First-principles data

| Formula | Symmetry | Functional | Result |
|---|---|---|---|
| diamond-cubic Ge | Fd-3m | HSE06 | theoretical VBM–CBM gap 0.80 eV |
| rhombohedral AgAsSe2 | #166 | r²SCAN | bulk modulus K 71 GPa |
| monoclinic TiCu2Se3 | #12 | r²SCAN | shear elastic modulus 29 GPa; Young modulus 74 GPa |
| cubic RuHf3Ca24O32 | #221 | r²SCAN | mean atomic volume 14.3 Å³/atom |